Simulation summary

Crystal & Space group & Functional & Formation energy [eV per atom] \\
\hline
LuAuGe & No. 186 & DFT-PBEsol & -0.8 \\